Simulation summary

Formula  Space group  Case  Method  Remark  Largest spin moment on one atom [μB]
monoclinic Ni3Se4O10Cl2  No. 12  -  r2SCAN+rVV10  not the ground state  1.672
rhombohedral In3Se4  No. 166  Fe substituting for In (Fe_In) (3-fold site), sublattice concentration 1/12  r2SCAN+D3(BJ)  -  3.533